At the optB86b-vdW level, Ge11C (P3m1) (+1.6% biaxial strain in the (0001) plane) shows a DOS within ~0.4 eV of E$_{F}$ of 0.094 states/eV per atom.
At the vdW-DF-cx level, orthorhombic Fe$_{6}$Co$_{5}$Ni (Pmmm) shows a DOS within ~0.4 eV of E$_{F}$ of 0.894 states/eV per atom, a degree of spin polarisation around E$_{F}$ of -63.66 % and a highest spin magnetic moment among all atomic sites of 2.802 μB.